Computed values

zincblende GeSi, substitutional Ce impurity at the Ge site / r²SCAN with HSE06 band edges (remark: a charge may not be stable; not converged with the cell's size; unreliable, as a larger cell changes the relaxation energy greatly; not checked against measurements) / average phonon energy ⟨ħω⟩ for electron trapping at a defect of charge 0: 20 meV
Si, S substitutional / r²SCAN with HSE06 band edges (remark: unreliable, as a larger cell changes the relaxation energy greatly) / average phonon energy ⟨ħω⟩ for electron trapping at a defect of charge +2: 41 meV
Ge, Se substitutional / DFT-HSE06 (remark: an unsure finite-size correction; a charge may not be stable; unreliable, as a larger cell changes the relaxation energy greatly; this method missed its lab check on levels) / average phonon energy ⟨ħω⟩ for electron trapping at a defect of charge +2: 24 meV